Calculations on La_Sr in Sr2IrPt3Ge4 in C222, no. 21 (substituted fraction x = 1/6) with GGA-PBEsol yield a substitution energy of -0.87 eV. Calculations on Nb_Ga in hexagonal GaTe in P6_3/mmc, no. 194 (substituted fraction x = 1/16) with optB88-vdW (remark: doubtful: it includes the strain energy of another functional's geometry) yield a substitution energy of 2.30 eV. Calculations on P_Te (site 2 of 4) in HfTiSe2Te2 in P3m1, no. 156 (substituted fraction x = 1/12) with HSE06+D3(BJ) (remark: doubtful: it includes the strain energy of another functional's geometry) yield a substitution energy of 0.88 eV. With r²SCAN, we obtain for Ag_Pt (next to 4 Au and 8 Pt) in Pt6AuIn in P4/mmm, no. 123 (substituted fraction x = 1/24) a substitution energy of 0.13 eV. Calculations on Hf_Ca in Ca2YPt9 in C2/m, no. 12 (substituted fraction x = 1/6) with GGA-PBEsol yield a substitution energy of 0.47 eV. With BLYP, we obtain for Sc_Sn in ilmenite CdSnO3 in R-3, no. 148 (substituted fraction x = 1/8) (remark: doubtful: it includes the strain energy of another functional's geometry) a substitution energy of -3.97 eV. Calculations on Ge_Si in chalcopyrite ZnSiAs2 (substituted fraction x = 1/8) with GGA-PBEsol yield a substitution energy of 0.19 eV. With HSE, we obtain for Sc_Sr (4-fold site) in Sr9CaSi6 in C2/m, no. 12 (substituted fraction x = 1/18) a substitution energy of -0.03 eV. With MACE-MPA-0 (machine-learned potential), we obtain for Zn_Ni (next to 4 Al and 8 Ni) in Ni5Al3 in Cmmm, no. 65 (substituted fraction x = 1/20) a substitution energy of 0.14 eV. With r²SCAN, we obtain for F_O in La2Cd2PSbO2 in P4mm, no. 99 (substituted fraction x = 1/8) a substitution energy of 0.57 eV. Calculations on P_C in Al2CS in P-4m2, no. 115 (substituted fraction x = 1/8) with LDA (remark: doubtful: it includes the strain energy of another functional's geometry) yield a substitution energy of -0.88 eV. With MACE-MPA-0+D3(BJ) (machine-learned potential), we obtain for Ba_Ti in cubic TiS2 (substituted fraction x = 1/16) a substitution energy of 1.73 eV. With optB88-vdW, we obtain for Au substituting for Pt (6-fold site) in La3Pt4Ga4 in C2/m (1 in 12) (remark: doubtful: it includes the strain energy of another functional's geometry) a substitution energy of 0.91 eV. Calculations on Ge substituting for As (site 2 of 3) in InAl5N3As3 in Cm (1 in 9) with r2SCAN+D3(BJ)-ATM+SOC (remark: doubtful: it includes the strain energy of another functional's geometry) yield a substitution energy of 1.85 eV. With r2SCAN+D3(BJ)+SOC, we obtain for I_Se in Cu2HgGeS2Se2 in C2, no. 5 (substituted fraction x = 1/8) (remark: doubtful: it includes the strain energy of another functional's geometry) a substitution energy of 1.04 eV. With r²SCAN, we obtain for Cd_Ga in Mg2PdGa3 in P6_3/mmc, no. 194 (substituted fraction x = 1/18) a substitution energy of 0.45 eV. With r2SCAN+D3(BJ)-ATM, we obtain for P_Se (site 3 of 5) in Cd3Hg2Se5 in Cm, no. 8 (substituted fraction x = 1/15) a substitution energy of 2.01 eV. With r²SCAN, we obtain for Au_Pd (6-fold site) in LuPdAl in P31m, no. 157 (substituted fraction x = 1/9) a substitution energy of 0.37 eV. With r2SCAN+rVV10, we obtain for Zn_Au (next to 9 Au and 3 Cu) in Au5Cu in P-62m, no. 189 (substituted fraction x = 1/30) (remark: doubtful) a substitution energy of -0.58 eV. With PET-MAD-S 1.6+D3(BJ) (machine-learned potential), we obtain for Pb_Ga in chalcopyrite CuGaTe2 (substituted fraction x = 1/8) a substitution energy of 1.16 eV. Calculations on Bi substituting for Ta (site 4 of 4) in a sheet of Ta4WSe10 (1 in 8) with r²SCAN yield a substitution energy of 3.40 eV. With r2SCAN+SOC, we obtain for Ca_Sr in Sr6TaO8 in Fm-3m, no. 225 (substituted fraction x = 1/12) (remark: doubtful: it includes the strain energy of another functional's geometry) a substitution energy of -0.14 eV. With PET-OMat-S (machine-learned potential), we obtain for Ni_Ag in MnAu2Ag in I-4m2, no. 119 (substituted fraction x = 1/9) a substitution energy of 0.00 eV. With r²SCAN, we obtain for Sn_Ti in Ti2C in I4_1/amd, no. 141 (substituted fraction x = 1/16) a substitution energy of 2.58 eV. Calculations on Bi_Ge in CaB2GeO6 in R-3, no. 148 (substituted fraction x = 1/4) with HSE yield a substitution energy of 3.78 eV. With GGA-PBEsol, we obtain for a vanadium atom occupying a manganese lattice site in MnB in I4_1/amd, no. 141 (substituted fraction x = 1/16) a substitution energy of -0.54 eV. Calculations on S substituting for O in HHgOF in P212121 (1 in 8) with LDA (remark: doubtful: it includes the strain energy of another functional's geometry) yield a substitution energy of 1.50 eV. With WC, we obtain for K_La (next to 1 Bi, 3 Sb and 2 Te) in La6BiSb3Te2 in P-1, no. 2 (substituted fraction x = 1/18) (remark: doubtful: it includes the strain energy of another functional's geometry) a substitution energy of 1.58 eV. Calculations on P substituting for S (site 1 of 2) in In3Se2S2 in R3m (1 in 8) with GGA-PBEsol yield a substitution energy of 0.50 eV. With PET-OMat-S (machine-learned potential), we obtain for As_Al in FeSi-type PdAl (substituted fraction x = 1/16) a substitution energy of 1.42 eV. Calculations on Al_Pd in TaPd in P4/nmm, no. 129 (substituted fraction x = 1/16) with r²SCAN yield a substitution energy of 0.48 eV. Calculations on Pb_Sn in Zn2SnSe4 in I-4, no. 82 (substituted fraction x = 1/5) with r2SCAN+rVV10 yield a substitution energy of 0.84 eV.